First-principles data

[PBEsol] Y-Fe-In compound YFeIn5 (Pmmm, orthorhombic), Hf at the Y position (HfY), 1 of 4 replaced: electronic density of states near the Fermi level (within about 0.4 eV) = 0.474 states/eV per atom, total spin moment ms of the cell = 0.001 Bohr magnetons, maximum atom-resolved spin moment = 1.747 Bohr magnetons
[BEEF-vdW] La2Rh4NiAs3 (C222), Ru substituting for Rh (site 2 of 3), 1 in 12: electronic density of states near the Fermi level (within about 0.4 eV) = 0.771 states/eV per atom, degree of spin polarisation around EF = -7.60 %, total spin moment ms of the cell = 1.402 Bohr magnetons, maximum atom-resolved spin moment = 0.332 Bohr magnetons
[PBEsol] LaScCu4 (Cmmm), Co substituting for Cu, 1 in 16: electronic density of states near the Fermi level (within about 0.4 eV) = 0.682 states/eV per atom
[optB88-vdW] A15 Nb3Ge (Pm-3n, cubic), Sn at the Nb position (SnNb), 1 of 24 replaced: electronic density of states near the Fermi level (within about 0.4 eV) = 0.867 states/eV per atom
[HISS] Hf4CN3 (C2/m), neutral C vacancy, 48-atom cell: electronic density of states near the Fermi level (within about 0.4 eV) = 0.231 states/eV per atom
[LDA] scandium manganese cobalt carbide (ScMnCo2C) (P4/mmm, tetragonal): electronic density of states near the Fermi level (within about 0.4 eV) = 0.847 states/eV per atom, degree of spin polarisation around EF = -39.00 %, maximum atom-resolved spin moment = 1.054 Bohr magnetons, magnetocrystalline anisotropy energy (positive for an easy axis) = -0.080 meV per atom, magnetocrystalline anisotropy energy density (positive for an easy axis) = -1.171 MJ/m³, orbital magnetic moment of the most magnetic element = 0.053 Bohr magnetons
[PBEsol] barium titanium hafnium oxide (BaTi2HfO6) (Pmn21, orthorhombic), Rb at the Ba position (RbBa), 1 of 4 replaced: electronic density of states near the Fermi level (within about 0.4 eV) = 0.424 states/eV per atom, degree of spin polarisation around EF = 71.47 %, total spin moment ms of the cell = 7 Bohr magnetons, maximum atom-resolved spin moment = 0.635 Bohr magnetons
[vdW-DF-cx] Rh-Pt-In compound Rh2PtIn (I4/mmm, tetragonal), neutral In vacancy (VIn), 32-atom simulation cell: electronic density of states near the Fermi level (within about 0.4 eV) = 1.159 states/eV per atom
[r²SCAN] silver technetium iodide (Ag2TcI6) (R-3, rhombohedral), Re at the Tc position (ReTc), 1 of 4 replaced: electronic density of states near the Fermi level (within about 0.4 eV) = 0.244 states/eV per atom, degree of spin polarisation around EF = -18.82 %, maximum atom-resolved spin moment = 2.391 Bohr magnetons
[PBEsol] Cu3Sn (P63/mmc), Sb substituting for Cu, 1 in 18: electronic density of states near the Fermi level (within about 0.4 eV) = 0.285 states/eV per atom
[HSE06+D3(BJ)] VW3S7Se (P3m1, trigonal), Sb at the Se position (Sb_Se), 1 of 4 replaced: electronic density of states near the Fermi level (within about 0.4 eV) = 0.105 states/eV per atom, maximum atom-resolved spin moment = 1.137 Bohr magnetons
[PBEsol] tantalum titanium carbide (Ta4Ti3C7) (R3m, rhombohedral), Ag at the Ti position (AgTi) (site 3 of 3), 16.7% Ag doping: electronic density of states near the Fermi level (within about 0.4 eV) = 0.300 states/eV per atom
[HSE06] Ag9Zn2Al (P4/mmm), neutral Ag vacancy (site 1 of 4), 24-atom cell (remark: doubtful): electronic density of states near the Fermi level (within about 0.4 eV) = 0.232 states/eV per atom
[r²SCAN] V-Pt compound VPt3 (Pm-3m, cubic), Na at the Pt position (Na_Pt), 1 of 24 replaced: electronic density of states near the Fermi level (within about 0.4 eV) = 0.830 states/eV per atom, degree of spin polarisation around EF = 64.31 %, total spin moment ms of the cell = 11.01 Bohr magnetons, maximum atom-resolved spin moment = 1.799 Bohr magnetons
[HSE06] Y-Pt-Ag compound YPtAg2 (I4/mmm, tetragonal), Cu at the Ag position (CuAg), 1 of 18 replaced: electronic density of states near the Fermi level (within about 0.4 eV) = 0.252 states/eV per atom
[BEEF-vdW] FePt3 (I4/mmm): electronic density of states near the Fermi level (within about 0.4 eV) = 1.038 states/eV per atom, degree of spin polarisation around EF = -19.07 %, maximum atom-resolved spin moment = 3.147 Bohr magnetons; vs experiment: FePt3 (Cu3Au type, Pm-3m): ordered moment 3.3 μB (for Fe, 0 K, saturation moment)
[HISS+SOC] Nb2V2CN3 (P3m1), neutral N interstitial, 32-atom cell: electronic density of states near the Fermi level (within about 0.4 eV) = 0.236 states/eV per atom
[N12] Ca-Y-Pd compound CaY2Pd (P4/mmm, tetragonal): electronic density of states near the Fermi level (within about 0.4 eV) = 1.146 states/eV per atom
[r²SCAN] TiZrAs2Te2 (Imm2, orthorhombic), neutral Te on the Ti site (TeTi), 30-atom simulation cell: electronic density of states near the Fermi level (within about 0.4 eV) = 0.283 states/eV per atom
[HSE06] tantalum iron phosphide (Ta4FeP) (P4/mcc, tetragonal): electronic density of states near the Fermi level (within about 0.4 eV) = 0.526 states/eV per atom
[r²SCAN] D024 Pt3Zr: electronic density of states near the Fermi level (within about 0.4 eV) = 0.189 states/eV per atom
[HSE06] Ti-Al compound TiAl3 (I4/mmm, tetragonal), In at the Al position (InAl) (site 3 of 5), 4.17% In doping: electronic density of states near the Fermi level (within about 0.4 eV) = 0.292 states/eV per atom
[TM] calcium cobalt copper oxide (CaCo4Cu3O12) (Im-3, cubic): electronic density of states near the Fermi level (within about 0.4 eV) = 0.550 states/eV per atom, degree of spin polarisation around EF = -22.84 %, maximum atom-resolved spin moment = 0.164 Bohr magnetons
[HSE06] tin germanide (Sn5Ge7) (P-4m2, tetragonal): electronic density of states near the Fermi level (within about 0.4 eV) = 0.053 states/eV per atom
[r²SCAN] Ni6Ru2Si3Ge (Pm, monoclinic): electronic density of states near the Fermi level (within about 0.4 eV) = 0.578 states/eV per atom, mixing energy relative to RuNi3Ge2 and RuNi3Si2 in the Pmc21 structure = -6.903 meV per atom
[PBEsol] Ni-Ag-In-Bi compound Ni6AgIn4Bi (Imm2, orthorhombic), Au at the Ni position (AuNi) (site 1 of 2), 1 of 18 replaced: electronic density of states near the Fermi level (within about 0.4 eV) = 0.536 states/eV per atom
[PBEsol] calcium lanthanum nitride (CaLaN4) (C2, monoclinic), neutral N vacancy (VN) (site 1 of 2), 24-atom simulation cell: electronic density of states near the Fermi level (within about 0.4 eV) = 0.427 states/eV per atom
[HISS] Sc-Zn-In compound Sc2Zn3In3 (Pmmm, orthorhombic), Nb at the Sc position (NbSc), 1 of 8 replaced: electronic density of states near the Fermi level (within about 0.4 eV) = 0.316 states/eV per atom
[r²SCAN] Y2MnPt3Si4 (P-4m2): electronic density of states near the Fermi level (within about 0.4 eV) = 0.495 states/eV per atom
[PBEsol] plutonium bismuth antimonide (Pu2BiSb) (P4/mmm, tetragonal): electronic density of states near the Fermi level (within about 0.4 eV) = 3.710 states/eV per atom, degree of spin polarisation around EF = 93.47 %, maximum zone-centre phonon frequency ω_max of the modelled cell = 131.6 1/cm, maximum atom-resolved spin moment = 4.896 Bohr magnetons, mixing energy relative to PuBi and PuSb in the Fm-3m structure = 6.479 meV per atom
[PBEsol] chromium silver zinc telluride (Cr4AgZnTe8) (F-43m, cubic): electronic density of states near the Fermi level (within about 0.4 eV) = 0.291 states/eV per atom, degree of spin polarisation around EF = 44.53 %, maximum atom-resolved spin moment = 2.989 Bohr magnetons
[r2SCAN+SOC] Rh2CuAl8 (C2/m), Ge substituting for Al (13-fold site), 1 in 24: electronic density of states near the Fermi level (within about 0.4 eV) = 0.252 states/eV per atom